DFT results

a-SiO₂ (4.1 OH/nm²), reaction O-H* + MoOF4 → O-MoOF3* + HF at a full inhibitor layer of acetic acid (bound by AcOH + OH* → C2H3O2* + H2O; 3.4 per nm²), 1.45 nm² cell; r2SCAN+rVV10 (remark: one patch of a glass that a learned potential made; the slab has a lower form); reacting H-F distance at the transition state 1.02 Å; reacting Mo-O distance at the transition state 2.16 Å; reacting O-H distance at the transition state 1.37 Å; reacting Mo-F distance at the transition state 2.43 Å
a-Al₂O₃ (7.2 OH/nm²), reaction O-H* + MoF6 → O-MoF5* + HF at a full inhibitor layer of butylphosphonic acid (bound by BuPO3H2 + OH* → PC4H10O3* + H2O; 5.4 per nm²), less one molecule per cell,, 1.11 nm² cell; r2SCAN+rVV10 (remark: one patch of a glass that a learned potential made; the reference layer relaxed to a lower form; the slab has a lower form); reacting H-F distance at the transition state 1.12 Å; reacting Mo-O distance at the transition state 1.94 Å; reacting O-H distance at the transition state 1.22 Å; reacting Mo-F distance at the transition state 2.31 Å